formula & space group & case & functional & remark & result & experimental value \\
\hline
ZnNiAg & P-62m, hexagonal & - & SevenNet-0 (machine-learned potential) & - & ΔE$_{f}$ 0.02 eV/atom & - \\
ordered In$_{0.6}$Al$_{0.4}$As & Cm, monoclinic & biaxial ε$_{∥}$ = +3%, (100) plane & MACE-MPA-0+D3(BJ) (machine-learned potential) & - & strain energy per atom 14.93 meV/atom; half-trace of the in-plane stress tensor (compression negative) 3.001 GPa & - \\
ordered WSe$_{1.5}$S$_{0.5}$ & - & 2D sheet, +2% equibiaxial in-plane strain & GFN1-xTB (tight binding) & doubtful & harmonic mean of the directional hole effective masses 0.759 m_e & - \\
ordered Sn$_{0.5}$Si$_{0.5}$O$_{2}$ & P2$_{1}$, monoclinic & - & HSE06@PBE & - & calculated min. direct gap 4.381 eV & - \\
MgPbLi$_{2}$P$_{2}$O$_{8}$ & P-3, trigonal & - & PBE & - & polycrystalline shear modulus in the Voigt-Reuss-Hill approximation 49.84 GPa; Young's modulus E in the Hill approximation 126.3 GPa; stiffness matrix element C11 164.3 GPa; stiffness matrix element C12 62.45 GPa; stiffness matrix element C13 54.14 GPa & - \\
Al$_{2}$La & P6/mmm, hexagonal & - & PBEsol & - & ΔE$_{f}$ -0.45 eV/atom & Al2La (Fd-3m): formation enthalpy = -36 kcal/mol (298 K) \\
BiSbSe$_{2}$Te & R3m, rhombohedral & - & PET-MAD-S 1.6+D3(BJ) (machine-learned potential) & - & polycrystalline shear modulus in the Voigt-Reuss-Hill approximation 19.64 GPa; Young's modulus E in the Hill approximation 49.58 GPa; stiffness matrix element C11 72.27 GPa; stiffness matrix element C12 22.29 GPa; stiffness matrix element C13 22.30 GPa; stiffness matrix element C33 43.42 GPa & - \\
RhO$_{2}$ & I4$_{1}$/amd, tetragonal & - & MACE-MPA-0 (machine-learned potential) & - & mean atomic volume 12.6 A^3/atom & - \\